Computed values

| compound | space group | case | functional | d<sub>min</sub>(Cr–N), q = +3 [Å] | off-centre displacement of the Cr atom at charge +3 [Å] | d<sub>min</sub>(Cr–N), q = +2 [Å] | off-centre displacement of the Cr atom at charge +2 [Å] | d<sub>min</sub>(Cr–N), q = +1 [Å] | off-centre displacement of the Cr atom at charge +1 [Å] |
|---|---|---|---|---|---|---|---|---|---|
| Al7 B1 N8 | Cm, monoclinic | Cr<sub>Al</sub>, an ordered alloy, on the 4b site with 4 N neighbours at a mean 1.90 Å | r2SCAN meta-GGA | 1.69 | 0.12 | 1.74 | 0.12 | 1.77 | 0.12 |